DFT results

Calculations on Na4H3F (I4/mmm) with r²SCAN yield a lowest optical phonon at the zone centre (negative if imaginary) of 148.3 cm⁻¹.
Calculations on AlNbO4 (Pnc2) with r²SCAN (remark: without LO-TO splitting) yield a top optical phonon of 883 cm⁻¹.
With r²SCAN, we obtain for WC-type tantalum nitride (+1.5% biaxial strain parallel to (10-10)) a density of states within about 0.2 eV of the Fermi level of 0.025 states/eV per atom, an energy relative to the unstrained cell of 11.94 meV/atom and a mean in-plane stress, positive in tension of 11.68 GPa.
Calculations on tetragonal Ir3In2Al (P4/mmm) with r²SCAN yield a volume of 15.7 Å³ per atom.
With rVV10, we obtain for trigonal HfPt2S5Se (P3m1) an elastic constant C13 of 21.83 GPa, an elastic constant C33 of 39.56 GPa, an elastic constant C44 of 18.49 GPa and a Poisson's ratio (Hill average) of 0.232.
Calculations on cubic ScCdNi4 (F-43m) (constrained to the ScMnNi4 lattice) with HSE03 yield a density of states within about 0.2 eV of the Fermi level of 0.443 states/eV per atom.
With rVV10, we obtain for trigonal PtTeS (P3m1) a volume of 22.1 Å³ per atom.
Calculations on orthorhombic K2Li2TeSe (Pmc21) with r²SCAN yield a volume of 26.6 Å³ per atom.
With PET-OMat-S (machine-learned potential), we obtain for orthorhombic Ba2Ga3Si (Amm2) a volume of 28.4 Å³ per atom.
Calculations on tetragonal Mg2ZnCdSe4 (I-4) with MACE-MPA-0 (machine-learned potential) yield a bulk modulus of 46 GPa.
Calculations on orthorhombic CaO2 (calcium peroxide) (Immm) with vdW-DF-cx yield a volume of 12.7 Å³ per atom.
Calculations on Sc2ZrPt3 (Immm) with r²SCAN yield a volume of 18.8 Å³ per atom.
With HSE06, we obtain for trigonal TiSi2C3 (P3m1) (+1% biaxial strain parallel to (10-10)) a calculated band gap of 1.82 eV.
Calculations on orthorhombic CaLaPdZn2 (Imm2) with HSEsol (remark: without LO-TO splitting) yield a top optical phonon of 234 cm⁻¹.
With r²SCAN, we obtain for monoclinic Li2PbGeS3Se (Cm) (-1% biaxial strain parallel to (010)) a longest distance from Li to its first shell of neighbours of 2.580 Å and a strain normal to the (010) plane of 0.733 %.
Calculations on monoclinic In2TiF6 (C2/m) (shear strain of +3% between the [001] and [010] directions) with PBEsol yield a mean distance to the nearest neighbour of 2.014 Å, a shortest distance from Ti to its first shell of neighbours of 1.864 Å and a longest distance from Ti to its first shell of neighbours of 1.905 Å.
With HSE06, we obtain for monoclinic Be2Sn2PAs3 (C2) an energy of formation of -0.27 eV per atom.
Calculations on trigonal Ba2SrAs2 (P-3m1) ((0001) biaxial strain, ε_∥ = +1.5%, ε_⊥ = 0) with LDA (remark: without LO-TO splitting) yield a top optical phonon of 140 cm⁻¹.
With r2SCAN+rVV10, we obtain for cubic MgHfNi2 (Fm-3m) a volume of 14.5 Å³ per atom.
With LDA, we obtain for orthorhombic Sc4As3Te (Cmmm) a volume of 20.4 Å³ per atom.
With PBEsol, we obtain for monoclinic Cs2AcLaSe4 (P2/m) a volume of 36.1 Å³ per atom.
Calculations on Ag2Ni3In (R-3m) with HSE06 yield a density of states within about 0.2 eV of the Fermi level of 0.406 states/eV per atom.
With PBEsol, we obtain for orthorhombic MnNiO2 (Cmmm) a net moment of 1.10 μB per atom.
With PBEsol, we obtain for CdAlNO (Pmc21) (remark: without LO-TO splitting) a top optical phonon of 734 cm⁻¹.